Computed values

PW91 run on epsilon-Ag3Sn [Pmmn], +2.4% biaxial strain in the (010) plane finished: N(E) within ~0.2 eV of E_F = 0.289 states/eV per atom
AM05 run on tetragonal BiFeO2S [P4mm] (remark: not the ground state; doubtful) finished: N(E) within ~0.2 eV of E_F = 0.324 states/eV per atom, spin polarization P close to the Fermi level = -35.69 %
GGA-PBE run on orthorhombic MgCoSn2H6 [Amm2] finished: N(E) within ~0.2 eV of E_F = 0.226 states/eV per atom
GGA-PBE run on cubic tantalum metal [Fm-3m] finished: N(E) within ~0.2 eV of E_F = 1.226 states/eV per atom, mean carrier speed at the Fermi energy = 5.533 10⁵ m/s
GGA-PBEsol run on orthorhombic NbRuO4 [Cmmm], +1% biaxial strain in the (010) plane, other dimensions held finished: N(E) within ~0.2 eV of E_F = 0.704 states/eV per atom, strain energy = 4.391 meV per atom, mean in-plane stress (negative in compression) = 6.733 GPa
r²SCAN run on tetragonal SmMn2Si2 [I4/mmm] finished: N(E) within ~0.2 eV of E_F = 1.317 states/eV per atom, spin polarization P close to the Fermi level = 37.37 %, max. atomic spin moment m_s = 5.372 μB
GGA-PBEsol run on monoclinic Nb3WC2 [Cm], -1% uniaxial strain along [001] finished: N(E) within ~0.2 eV of E_F = 0.398 states/eV per atom, strain energy = 1.755 meV per atom, σ (uniaxial, tension positive) = -4.004 GPa
r²SCAN run on cubic titanium [Im-3m], at 1.5 GPa finished: N(E) within ~0.2 eV of E_F = 2.172 states/eV per atom, mean carrier speed at the Fermi energy = 3.081 10⁵ m/s
LAK run on Mo2PtCo [P3m1] finished: N(E) within ~0.2 eV of E_F = 0.788 states/eV per atom, mean carrier speed at the Fermi energy = 3.969 10⁵ m/s, spin polarization P close to the Fermi level = 0.14 %, max. atomic spin moment m_s = 1.910 μB
r²SCAN run on LiScZn4Ge4 [P4mm], on the lattice of LiLaZn4Ge4 finished: N(E) within ~0.2 eV of E_F = 0.222 states/eV per atom
r²SCAN+rVV10 run on rhombohedral GeIn2Te4 [R3m] finished: N(E) within ~0.2 eV of E_F = 0.214 states/eV per atom
GGA-PBE run on tetragonal GeBiInTe4 [I-4m2] (remark: doubtful) finished: N(E) within ~0.2 eV of E_F = 0.289 states/eV per atom
WC run on Pt3PdGeSi3 [Pm], at 16 GPa finished: N(E) within ~0.2 eV of E_F = 0.228 states/eV per atom
MS2 run on orthorhombic Ti2WCN2 [Imm2] finished: N(E) within ~0.2 eV of E_F = 0.380 states/eV per atom
GGA-PBEsol run on cubic Ba2HfRuO6 [Fm-3m], -0.75% uniaxial strain along [001] finished: N(E) within ~0.2 eV of E_F = 0.273 states/eV per atom, spin polarization P close to the Fermi level = -91.51 %, max. atomic spin moment m_s = 1.358 μB, strain energy = 0.866 meV per atom, σ (uniaxial, tension positive) = -2.525 GPa
GGA-PBE run on hexagonal Mn6IrPd [P-6m2], +0.8% uniaxial strain along [0001] finished: N(E) within ~0.2 eV of E_F = 0.792 states/eV per atom, strain energy = 1.143 meV per atom, σ (uniaxial, tension positive) = 3.598 GPa
PBE+D3(BJ) run on tetragonal MgPb [P4/mmm] finished: N(E) within ~0.2 eV of E_F = 0.437 states/eV per atom, mean carrier speed at the Fermi energy = 12.31 10⁵ m/s
GGA-PBE run on cubic barium plumbate (remark: doubtful) finished: N(E) within ~0.2 eV of E_F = 0.115 states/eV per atom
WC run on Ag3Cu3In2 [Pm] finished: N(E) within ~0.2 eV of E_F = 0.293 states/eV per atom
r²SCAN run on tetragonal NbTiCr2N2 [P4mm] (remark: doubtful: the average over energy may be far from the value at the Fermi level itself, and can even change the other way) finished: N(E) within ~0.2 eV of E_F = 0.375 states/eV per atom
RPBE run on rock-salt vanadium monocarbide finished: N(E) within ~0.2 eV of E_F = 0.586 states/eV per atom, mean carrier speed at the Fermi energy = 4.521 10⁵ m/s
r²SCAN+rVV10 run on YSnPI2 [P-6m2], at 6 GPa (remark: doubtful) finished: N(E) within ~0.2 eV of E_F = 0.102 states/eV per atom
GGA-PBE run on rhombohedral PtAu [R-3m], -1.6% biaxial strain in the (0001) plane finished: N(E) within ~0.2 eV of E_F = 0.510 states/eV per atom, mean carrier speed at the Fermi energy = 7.103 10⁵ m/s
rev-vdW-DF2 run on GeReS2Se2 [P3m1] finished: N(E) within ~0.2 eV of E_F = 0.602 states/eV per atom, spin polarization P close to the Fermi level = 53.20 %, max. atomic spin moment m_s = 0.660 μB
GGA-PBEsol run on CdZnTe2 [P4/mmm] finished: N(E) within ~0.2 eV of E_F = 0.476 states/eV per atom, mean carrier speed at the Fermi energy = 5.473 10⁵ m/s
r²SCAN run on FeCoPt2 [Fm-3m] (remark: not the ground state) finished: N(E) within ~0.2 eV of E_F = 0.680 states/eV per atom, mean carrier speed at the Fermi energy = 4.237 10⁵ m/s, spin polarization P close to the Fermi level = -60.16 %, max. atomic spin moment m_s = 3.342 μB
LDA run on Hg2PCl [R3m], on the lattice of Hg2AsCl finished: N(E) within ~0.2 eV of E_F = 0.129 states/eV per atom
GGA-PBE run on HfSiCSn [R3m] finished: N(E) within ~0.2 eV of E_F = 0.551 states/eV per atom
GGA-PBEsol run on orthorhombic TaVWN3 [Amm2] finished: N(E) within ~0.2 eV of E_F = 0.399 states/eV per atom
GGA-PBE run on LaAu3GaAl [P2/m] finished: N(E) within ~0.2 eV of E_F = 0.449 states/eV per atom
GGA-PBE run on orthorhombic Ni3Cu3Sn2 [Pmm2], +3.6% uniaxial strain along [001] finished: N(E) within ~0.2 eV of E_F = 0.575 states/eV per atom, strain energy = 4.371 meV per atom, σ (uniaxial, tension positive) = 2.753 GPa
GGA-PBE run on rhombohedral ordered Sn0.125Si0.375Ge0.5 [R3m], -0.75% biaxial strain in the (0001) plane finished: N(E) within ~0.2 eV of E_F = 0.066 states/eV per atom, strain energy = 1.414 meV per atom, mean in-plane stress (negative in compression) = -1.136 GPa